Relaxed structures from a DFT study of HNEt2 adsorbed on Si(111), with one H on each top Si atom

They can include metastable forms and reference structures, such as a clean host or a free molecule. Learned potentials proposed many of the starting structures, and made any amorphous part.

A slab (C4H29NSi54), relaxed in r2SCAN+rVV10 with the first 27 atoms held:
88
Lattice="11.531 0 0 -5.7655 9.9862 0 0 0 31" pbc="T T F"
H 1.922 1.11 5
H 5.766 1.11 5
H 9.609 1.11 5
H 0 4.438 5
H 3.844 4.438 5
H 7.687 4.438 5
H -1.922 7.767 5
H 1.922 7.767 5
H 5.766 7.767 5
Si 1.922 1.11 6.496
Si 5.766 1.11 6.496
Si 9.609 1.11 6.496
Si 0 4.438 6.496
Si 3.844 4.438 6.496
Si 7.687 4.438 6.496
Si -1.922 7.767 6.496
Si 1.922 7.767 6.496
Si 5.766 7.767 6.496
Si 0 0 7.28
Si 3.844 0 7.28
Si 7.687 0 7.28
Si -1.922 3.329 7.28
Si 1.922 3.329 7.28
Si 5.766 3.329 7.28
Si -3.844 6.657 7.28
Si 0 6.657 7.28
Si 3.844 6.657 7.28
Si 0.001 0.001 9.632
Si 3.845 0 9.629
Si -1.918 3.328 9.63
Si 1.921 3.327 9.63
Si 5.766 3.328 9.626
Si -3.842 6.658 9.628
Si 0.001 6.657 9.629
Si 3.846 6.659 9.628
Si 1.924 9.985 9.63
Si 0.002 2.218 10.428
Si 3.846 2.219 10.414
Si 7.688 2.219 10.41
Si -1.921 5.547 10.415
Si 1.925 5.548 10.411
Si 5.767 5.545 10.409
Si -3.842 8.877 10.417
Si 0.001 8.876 10.416
Si 3.846 8.876 10.422
Si 0.004 2.219 12.786
Si 3.846 2.219 12.764
Si 7.687 2.219 12.758
Si -1.92 5.548 12.766
Si 1.927 5.548 12.759
Si 5.768 5.543 12.757
Si -3.84 8.876 12.768
Si 0.002 8.876 12.767
Si 3.848 8.874 12.776
Si 1.931 1.107 13.537
Si 5.769 1.109 13.527
Si 9.604 1.11 13.53
Si 0.006 4.445 13.526
Si 3.847 4.438 13.526
Si 7.689 4.436 13.524
Si -1.919 7.766 13.531
Si 1.923 7.763 13.529
Si 5.773 7.758 13.524
H 1.958 1.105 15.031
H 5.774 1.112 15.023
H 9.556 1.116 15.025
H 3.847 4.441 15.022
H 7.681 4.435 15.02
H 0.018 4.472 15.019
H 5.785 7.73 15.017
H -1.919 7.764 15.027
H 1.913 7.754 15.024
H -0.141 2.321 16.235
H 5.588 9.901 16.212
H 9.343 3.581 16.944
H 3.496 8.7 16.886
H 9.421 1.14 17.182
C -0.465 2.325 17.294
H 4.923 7.749 17.294
C 5.26 9.886 17.27
H -0.726 4.471 17.366
C 4.388 8.672 17.519
N 10.329 1.121 17.638
C -1.293 3.563 17.574
H 0.452 2.338 17.893
H -5.358 9.828 17.871
H -1.612 3.582 18.616
H 4.063 8.641 18.56

A slab (C4H29NSi54), relaxed in r2SCAN+rVV10 with the first 27 atoms held:
88
Lattice="11.531 0 0 -5.7655 9.9862 0 0 0 31" pbc="T T F"
H 1.922 1.11 5
H 5.766 1.11 5
H 9.609 1.11 5
H 0 4.438 5
H 3.844 4.438 5
H 7.687 4.438 5
H -1.922 7.767 5
H 1.922 7.767 5
H 5.766 7.767 5
Si 1.922 1.11 6.496
Si 5.766 1.11 6.496
Si 9.609 1.11 6.496
Si 0 4.438 6.496
Si 3.844 4.438 6.496
Si 7.687 4.438 6.496
Si -1.922 7.767 6.496
Si 1.922 7.767 6.496
Si 5.766 7.767 6.496
Si 0 0 7.28
Si 3.844 0 7.28
Si 7.687 0 7.28
Si -1.922 3.329 7.28
Si 1.922 3.329 7.28
Si 5.766 3.329 7.28
Si -3.844 6.657 7.28
Si 0 6.657 7.28
Si 3.844 6.657 7.28
Si -0.001 0 9.629
Si 3.844 0.002 9.63
Si 7.687 0 9.629
Si -1.922 3.328 9.629
Si 1.923 3.328 9.63
Si 5.764 3.329 9.631
Si 0.001 6.658 9.627
Si 3.844 6.656 9.63
Si 7.685 6.656 9.628
Si 0 2.219 10.416
Si 3.844 2.219 10.424
Si 7.687 2.218 10.416
Si -1.921 5.548 10.409
Si 1.922 5.548 10.416
Si 5.766 5.547 10.422
Si -3.843 8.875 10.41
Si 0 8.876 10.415
Si 3.844 8.876 10.416
Si -0.001 2.219 12.767
Si 3.844 2.225 12.78
Si 7.687 2.218 12.768
Si -1.92 5.549 12.758
Si 1.926 5.546 12.766
Si 5.762 5.545 12.776
Si -3.844 8.873 12.759
Si 0.001 8.874 12.766
Si 3.843 8.875 12.768
Si 1.92 1.103 13.523
Si 5.766 1.106 13.531
Si 9.61 1.108 13.53
Si 0.001 4.441 13.524
Si 7.693 4.439 13.523
Si -1.922 7.766 13.525
Si 1.923 7.764 13.53
Si 5.767 7.768 13.527
Si 3.841 4.442 13.551
H 1.905 1.081 15.017
H 5.776 1.092 15.028
H 9.611 1.109 15.026
H -0.013 4.447 15.02
H 7.718 4.439 15.017
H 3.824 4.47 15.049
H -1.926 7.763 15.021
H 1.922 7.764 15.026
H 5.772 7.783 15.023
H 3.637 2.277 16.3
H 5.777 3.455 16.304
H 1.539 3.532 16.78
H 5.859 5.89 16.813
C 3.434 2.651 17.311
C 5.566 3.815 17.318
H 1.416 1.874 17.392
H 7.311 5.087 17.431
C 1.94 2.824 17.507
N 4.123 3.923 17.451
C 6.228 5.161 17.536
H 3.824 1.885 18.005
H 5.994 3.063 18.006
H 3.892 4.34 18.347
H 1.721 3.206 18.508
H 6.016 5.542 18.539

A slab (C4H29NSi54), relaxed in r2SCAN+rVV10 with the first 27 atoms held:
88
Lattice="11.531 0 0 -5.7655 9.9862 0 0 0 31" pbc="T T F"
H 1.922 1.11 5
H 5.766 1.11 5
H 9.609 1.11 5
H 0 4.438 5
H 3.844 4.438 5
H 7.687 4.438 5
H -1.922 7.767 5
H 1.922 7.767 5
H 5.766 7.767 5
Si 1.922 1.11 6.496
Si 5.766 1.11 6.496
Si 9.609 1.11 6.496
Si 0 4.438 6.496
Si 3.844 4.438 6.496
Si 7.687 4.438 6.496
Si -1.922 7.767 6.496
Si 1.922 7.767 6.496
Si 5.766 7.767 6.496
Si 0 0 7.28
Si 3.844 0 7.28
Si 7.687 0 7.28
Si -1.922 3.329 7.28
Si 1.922 3.329 7.28
Si 5.766 3.329 7.28
Si -3.844 6.657 7.28
Si 0 6.657 7.28
Si 3.844 6.657 7.28
Si 0.001 0.001 9.63
Si 7.689 0 9.63
Si -1.92 3.328 9.63
Si 1.923 3.329 9.629
Si 5.768 3.329 9.63
Si -3.844 6.657 9.628
Si 0.001 6.658 9.627
Si 3.845 6.658 9.629
Si -1.921 9.985 9.629
Si 0.003 2.219 10.421
Si 3.846 2.218 10.412
Si 7.689 2.219 10.42
Si -1.921 5.548 10.411
Si 1.923 5.549 10.412
Si 5.767 5.547 10.418
Si -3.843 8.875 10.415
Si 0.002 8.876 10.416
Si 3.845 8.877 10.419
Si 0.004 2.221 12.776
Si 3.847 2.217 12.762
Si 7.691 2.219 12.773
Si -1.92 5.549 12.76
Si 5.768 5.547 12.771
Si 1.922 5.551 12.761
Si -3.842 8.873 12.766
Si 0.003 8.875 12.767
Si 3.846 8.877 12.771
Si 1.929 1.105 13.526
Si 5.768 1.107 13.53
Si 9.613 1.109 13.537
Si 0.001 4.444 13.527
Si 3.841 4.437 13.518
Si 7.694 4.44 13.53
Si -1.919 7.765 13.529
Si 1.925 7.766 13.532
Si 5.768 7.766 13.534
H 1.946 1.095 15.022
H 5.76 1.1 15.026
H 9.612 1.109 15.032
H 3.825 4.435 15.012
H 7.707 4.448 15.024
H -0.002 4.464 15.021
H -1.92 7.762 15.024
H 1.923 7.761 15.028
H 5.77 7.766 15.03
H 5.793 3.291 16.489
H 0.916 2.642 16.608
H 3.39 2.99 16.737
H 1.927 4.943 16.879
H 4.358 5.27 17.048
C 5.747 3.686 17.508
C 0.884 3.176 17.562
N 3.312 3.498 17.614
H -0.081 3.681 17.625
H 6.596 4.359 17.64
C 2.024 4.171 17.667
C 4.437 4.41 17.741
H 5.853 2.848 18.198
H 0.947 2.438 18.362
H 1.969 4.701 18.623
H 4.412 4.83 18.753
